{"compound": "rubidium thallium iodide (RbTlI2)", "space_group": "P4/mmm", "method": "r2SCAN shifted to the HSE06 gap with spin–orbit coupling", "computed onset above band gap [eV]": 0.53, "onset of direct absorption at 10 per μm [eV]": 3.28, "direct absorption at 589 nm [per μm]": 0.00, "efficiency of an ideal solar cell 0.5 μm thick by direct absorption [%]": 9.9}
{"compound": "P2TeS8", "space_group": "C2/m", "method": "r2SCAN+rVV10 shifted to the HSE06 gap", "computed onset above band gap [eV]": 0.44, "onset of direct absorption at 10 per μm [eV]": 2.26, "direct absorption at 589 nm [per μm]": 0.52, "efficiency of an ideal solar cell 0.5 μm thick by direct absorption [%]": 16.9}
{"compound": "Ba6RhP2I3", "space_group": "C2/m", "method": "r2SCAN+rVV10 shifted to the HSE06 gap", "computed onset above band gap [eV]": 0.10, "onset of direct absorption at 10 per μm [eV]": 2.28, "direct absorption at 589 nm [per μm]": 4.0, "efficiency of an ideal solar cell 0.5 μm thick by direct absorption [%]": 21.1}
{"compound": "CsRuTeO6", "space_group": "Imma", "method": "r2SCAN shifted to the HSE06 gap", "computed onset above band gap [eV]": 0.16, "onset of direct absorption at 10 per μm [eV]": 2.45, "direct absorption at 589 nm [per μm]": 0.00, "efficiency of an ideal solar cell 0.5 μm thick by direct absorption [%]": 16.2}
{"compound": "C20H12Cl4N2", "space_group": "P21/c", "method": "r2SCAN+rVV10 shifted to the HSE06 gap", "computed onset above band gap [eV]": 0.21, "onset of direct absorption at 10 per μm [eV]": 3.01, "direct absorption at 589 nm [per μm]": 0.00, "efficiency of an ideal solar cell 0.5 μm thick by direct absorption [%]": 2.9}
{"compound": "Li4PdIrO6", "space_group": "C2", "method": "r2SCAN shifted to the HSE06 gap", "computed onset above band gap [eV]": 0.00, "onset of direct absorption at 10 per μm [eV]": 1.68, "direct absorption at 589 nm [per μm]": 1.1, "efficiency of an ideal solar cell 0.5 μm thick by direct absorption [%]": 27.2}
{"compound": "strontium lanthanum indium selenide (Sr2LaInSe4)", "space_group": "P2/m", "method": "r2SCAN+rVV10 shifted to the HSE06 gap", "computed onset above band gap [eV]": 1.55, "onset of direct absorption at 10 per μm [eV]": 2.95, "direct absorption at 589 nm [per μm]": 2.6, "efficiency of an ideal solar cell 0.5 μm thick by direct absorption [%]": 3.3}
{"compound": "potassium thallium titanium bromide (K2TlTiBr6)", "space_group": "P-1", "method": "r2SCAN+U+rVV10 shifted to the HSE06 gap", "computed onset above band gap [eV]": 0.28, "onset of direct absorption at 10 per μm [eV]": 3.97, "direct absorption at 589 nm [per μm]": 0.00, "efficiency of an ideal solar cell 0.5 μm thick by direct absorption [%]": 4.3}
{"compound": "potassium uranium tin telluride (K2U2SnTe6)", "space_group": "C2/m", "method": "r2SCAN+rVV10 shifted to the HSE06 gap", "computed onset above band gap [eV]": 0.02, "onset of direct absorption at 10 per μm [eV]": 1.42, "direct absorption at 589 nm [per μm]": 14, "efficiency of an ideal solar cell 0.5 μm thick by direct absorption [%]": 32.1}
{"compound": "C14H18N4O4S2", "space_group": "P-1", "method": "r2SCAN+rVV10 shifted to the HSE06 gap", "computed onset above band gap [eV]": 0.07, "onset of direct absorption at 10 per μm [eV]": 3.28, "direct absorption at 589 nm [per μm]": 0.00, "efficiency of an ideal solar cell 0.5 μm thick by direct absorption [%]": 2.1}
{"compound": "KNb2PS10", "space_group": "Pca21", "method": "r2SCAN+rVV10 shifted to the HSE06 gap", "computed onset above band gap [eV]": 0.06, "onset of direct absorption at 10 per μm [eV]": 3.27, "direct absorption at 589 nm [per μm]": 0.00, "efficiency of an ideal solar cell 0.5 μm thick by direct absorption [%]": 11.9}
{"compound": "Na4Ho3YSe8", "space_group": "R-3m", "method": "r2SCAN+rVV10 shifted to the HSE06 gap", "remark": "4f levels left out", "computed onset above band gap [eV]": 0.97, "onset of direct absorption at 10 per μm [eV]": 3.68, "direct absorption at 589 nm [per μm]": 0.00, "efficiency of an ideal solar cell 0.5 μm thick by direct absorption [%]": 0.6}
{"compound": "francium ytterbium iodide (Fr2YbI4)", "space_group": "I4/mmm", "method": "r2SCAN shifted to the HSE06 gap with spin–orbit coupling", "computed onset above band gap [eV]": 0.00, "onset of direct absorption at 10 per μm [eV]": 6.63, "direct absorption at 589 nm [per μm]": 0.00, "efficiency of an ideal solar cell 0.5 μm thick by direct absorption [%]": 11.6}
{"compound": "strontium gallium molybdenum oxide (SrGaMoO5)", "space_group": "C2/c", "method": "r2SCAN+U shifted to the HSE06 gap", "computed onset above band gap [eV]": 0.17, "onset of direct absorption at 10 per μm [eV]": 1.72, "efficiency of an ideal solar cell 0.5 μm thick by direct absorption [%]": 24.1}
{"compound": "Nb3TeBr3Cl4", "space_group": "P3m1", "method": "r2SCAN+rVV10 shifted to the HSE06 gap", "computed onset above band gap [eV]": 0.00, "onset of direct absorption at 10 per μm [eV]": 1.90, "direct absorption at 589 nm [per μm]": 4.7, "efficiency of an ideal solar cell 0.5 μm thick by direct absorption [%]": 26.6}
{"compound": "SrCoRuO5", "space_group": "C2/c", "method": "r2SCAN+U shifted to the HSE06 gap", "computed onset above band gap [eV]": 0.80, "onset of direct absorption at 10 per μm [eV]": 2.55, "direct absorption at 589 nm [per μm]": 0.81, "efficiency of an ideal solar cell 0.5 μm thick by direct absorption [%]": 12.4}